Computed values

When Al$_2$CrFe$_2$Ir$_2$Ti [P$\bar{4}$m2] is calculated with SevenNet-l3i5 (machine-learned potential) (remark: not the ground state), the V/N is 13.1 A^3/atom.
When Cd5S4Te [I-4] is calculated with r2SCAN, the harmonic average of the effective mass of holes over crystal directions is 0.339 m_e.
We ran HSE06 on Cs2TlCl5 [I4mm] (+1.5% uniaxial strain along [110]) and found that its computed direct band gap is 3.718 eV, its harmonic average of the effective mass of holes over crystal directions is 2.800 m_e, its energy relative to the unstrained structure is 0.066 meV/atom and its uniaxial stress (tension positive) is 0.081 GPa.
We ran PBEsol on delafossite copper indium oxide [R$\bar{3}$m] (uniaxial strain ε = -0.5% along [1$\bar{1}$00]) and found that its energy relative to the unstrained structure is 0.182 meV/atom and its uniaxial stress (tension positive) is -0.636 GPa.